Calculated properties

compound & case & method & remark & shortest bond length Al-F [Å] & longest bond length Al-F [Å] & bond length Al-O [Å] & bond length Al-Cl (to the adsorbate) [Å] \\
\hline
amorphous Al2O3 surface at a coverage of 7.2 F atoms per nm² & surface Al atom (bonded to 2 F and O, and to Cl of the adsorbate; 0.2 Å above the adsorbate-free surface's top heavy atom) beside reacted SiHCl3 (split into Cl2HSi (on O) and Cl (on Al)), coverage 0.90 × 10¹⁴ cm⁻² & r2SCAN+rVV10 & one small patch, and a learned potential made the glass; the surface is metastable, as it has a lower form; other products may be lower & 1.65 & 1.80 & 1.80 & 2.09 \\